DFT results

* Si at the (10-12)[1-210] symmetric tilt grain boundary in hcp Ru, one solute atom per 0.69 nm²: RPBE (remark: the same calculation in r2SCAN missed its lab check) segregation energy at the most stable site, relative to a substitutional site in bulk Ru (negative = favorable segregation) -1.00 eV
* Ti at the coincidence interface of Ru(0001) with β-Si3N4(0001), most stable interstitial site, one solute atom per 1.58 nm², matched at 25:3 surface cells, rotated by 30°, Si3N4 strained by 2.6% and 2.6%: r²SCAN (remark: not checked against measurements; an idealized interface, with no sites tried inside the Si3N4) segregation energy relative to a substitutional site in bulk Ru (negative = favorable segregation) -1.00 eV
* P impurity at the coincidence-matched Ru(0001)/Ta(110) (bcc) heterointerface, substituting on the most compressed Ru site, one solute atom per 0.76 nm², matched at 6:5 surface cells, rotated by 19.5°, Ta strained by 0.2% and -1.8%: r²SCAN (remark: not checked against measurements; an idealized interface, with no sites tried inside the Ta) segregation energy relative to a substitutional site in bulk Ru (negative = favorable segregation) -0.15 eV
* titanium at the coincidence-lattice interface between Ru(0001) and the Ta-terminated (0001) face of WC-type TaN, A = 1.01 nm² per solute, coincidence lattice of 16:13 surface meshes, azimuthal rotation 13.9°, TaN strained by 2.2% and 2.2%: RPBE (remark: not checked against measurements; an idealized interface, with no sites tried inside the TaN) segregation energy at the most stable site, relative to a substitutional site in bulk Ru (negative = favorable segregation) -0.20 eV
* interfacial Cu in the Ru(0001)/two-layer graphene coincidence supercell, area per solute 0.82 nm², commensurate at 13:16 surface cells, twist angle of 13.9°, in-plane strains of -1% and -1% in the graphene: RPBE+D4 (remark: not checked against measurements; an idealized interface, with no sites tried inside the graphene) segregation energy at the most stable site, relative to a substitutional site in bulk Ru (negative = favorable segregation) -1.03 eV
* Ta segregant at the N-terminated Ru(0001)/TiN(111) coincidence interface, solute occupying an Ru site 0.8 Å from the interface plane, one per 1.01 nm², surface cells matched 16:13, rotated by 13.9°, TiN strained 0.3% and 0.3%: r²SCAN (remark: not checked against measurements; an idealized interface, with no sites tried inside the TiN) segregation energy relative to a substitutional site in bulk Ru (negative = favorable segregation) -1.79 eV
* W segregated to the coincidence interface between Ru(0001) and Si-terminated 3C-SiC(111), most open Ru site, solute density 1/0.76 nm⁻², coincidence cell 4:3, twist 30°, ε(SiC) = 1.4%, 1.4%: r²SCAN (remark: not checked against measurements; an idealized interface, with no sites tried inside the SiC) segregation energy relative to a substitutional site in bulk Ru (negative = favorable segregation) -0.32 eV